r2SCAN with independent particles and HSE06's gap, at long wavelengths run on CuPN2 (I-42d) finished: long-wave birefringence by independent particles = 0.021, long-wave refractive index by independent particles = 2.30
r2SCAN with independent particles and HSE06's gap, at long wavelengths run on BaN6 (P2_1/m) finished: long-wave birefringence by independent particles = 0.513, long-wave refractive index by independent particles = 1.85
r2SCAN with independent particles and HSE06's gap, at long wavelengths run on Pb(C3H2O2N3)Br·H2O (Pna2_1) finished: long-wave birefringence by independent particles = 0.101, long-wave refractive index by independent particles = 1.80
r2SCAN with independent particles and HSE06's gap, at long wavelengths run on AgIn2AsTe2 (Cc) finished: long-wave birefringence by independent particles = 0.064, long-wave refractive index by independent particles = 3.19
r2SCAN with independent particles and HSE06's gap, at long wavelengths run on ScAl(BO3)2 (R-3) finished: long-wave birefringence by independent particles = 0.052, long-wave refractive index by independent particles = 1.77
r2SCAN with independent particles and HSE06's gap, at long wavelengths run on GeO6SrTe (P312) finished: long-wave birefringence by independent particles = 0.044, long-wave refractive index by independent particles = 1.77
r2SCAN with independent particles and HSE06's gap, at long wavelengths run on AlGeTe3 (P-31m) finished: long-wave birefringence by independent particles = 0.570, long-wave refractive index by independent particles = 3.40
r2SCAN with independent particles and HSE06's gap, at long wavelengths run on CsS4Sb2 (P-1) finished: long-wave birefringence by independent particles = 0.321, long-wave refractive index by independent particles = 2.80
an independent-particle absorption spectrum (r2SCAN, shifted to HSE06's gap) run on ordered CuGa0.5Al0.5SeS (C2) finished: long-wave birefringence by independent particles = 0.010, spread of the onset of absorption between polarisations = 0.19 eV, long-wave refractive index by independent particles = 2.57, electronic permittivity by independent particles = 6.61, calculated height of the onset of absorption above the band gap = 0.10 eV
r2SCAN with independent particles and HSE06's gap, at long wavelengths run on BaGa2GeSe6 (P1) finished: long-wave birefringence by independent particles = 0.078, long-wave refractive index by independent particles = 2.53
r2SCAN with independent particles and HSE06's gap, at long wavelengths run on CdGeTe4Tl2 (I-42m) finished: long-wave birefringence by independent particles = 0.101, long-wave refractive index by independent particles = 3.28
r2SCAN+rVV10 with independent particles and HSE06's gap, at long wavelengths run on AgInMgSe3 (Cm) finished: long-wave birefringence by independent particles = 0.035, long-wave refractive index by independent particles = 2.47
r2SCAN+U with independent particles and r2SCAN+U's gap, at long wavelengths run on FeO6V2 (C2/m) finished: long-wave birefringence by independent particles = 0.272, long-wave refractive index by independent particles = 2.52
r2SCAN with independent particles and HSE06's gap, at long wavelengths run on rock-salt MgS (Fm-3m) finished: long-wave birefringence by independent particles = 0.000, long-wave refractive index by independent particles = 2.25 [observed: refractive index 2.272 (halite type, at 589 nm)]
r2SCAN with independent particles and HSE06's gap, at long wavelengths run on CuBS2 (I-42d) finished: long-wave birefringence by independent particles = 0.047, long-wave refractive index by independent particles = 2.67
r2SCAN+rVV10 with independent particles and HSE06's gap, at long wavelengths run on LiNbRb2Se4 (Fddd) finished: long-wave birefringence by independent particles = 0.079, long-wave refractive index by independent particles = 2.19
r2SCAN with independent particles and HSE06's gap, at long wavelengths run on CsH3Mn (R-3m) finished: long-wave birefringence by independent particles = 0.267, long-wave refractive index by independent particles = 2.03
r2SCAN+U with independent particles and r2SCAN+U's gap, at long wavelengths run on monoclinic Gd2MoO6 finished: long-wave birefringence by independent particles = 0.107, long-wave refractive index by independent particles = 2.26
r2SCAN with independent particles and HSE06's gap, at long wavelengths run on wurtzite-derived GeMgN2 finished: long-wave birefringence by independent particles = 0.022, long-wave refractive index by independent particles = 2.09
r2SCAN+U with independent particles and r2SCAN+U's gap, at long wavelengths run on BaCuO7V2 (Pnma) finished: long-wave birefringence by independent particles = 0.141, long-wave refractive index by independent particles = 2.16
r2SCAN with independent particles and HSE06's gap, at long wavelengths run on AlGeO5Y (Pbam) finished: long-wave birefringence by independent particles = 0.022
r2SCAN with independent particles and HSE06's gap, at long wavelengths run on AlInO4Zn (Cmcm) finished: long-wave birefringence by independent particles = 0.031, long-wave refractive index by independent particles = 1.84
r2SCAN+rVV10 with independent particles and HSE06's gap, at long wavelengths run on In3GaO6 (R-3) finished: long-wave birefringence by independent particles = 0.019, long-wave refractive index by independent particles = 1.97
r2SCAN with independent particles and HSE06's gap, at long wavelengths run on Al2V4O9 (P-3c1) finished: long-wave birefringence by independent particles = 0.526, long-wave refractive index by independent particles = 2.50